First-principles data

FeCa2O3Cl in P4/nmm, no. 129 by PBE+D3(BJ) (remark: doubtful) -> density of states within about 0.4 eV of the Fermi level 0.307 states/eV per atom, spin polarisation near the Fermi level -58.14 %
Al2Pt2Co in Imm2, no. 44 by PET-OMat-S (machine-learned potential) -> volume 14.1 Å³ per atom
Hg5Cd2Te7 in R3m, no. 160 by DFT (PBEsol) -> energy of formation -0.21 eV per atom
HfZrCN in R3m, (11-20) surface, 6.5 Å film by MACE-MPA-0 (machine-learned potential) -> surface energy 2.79 J/m²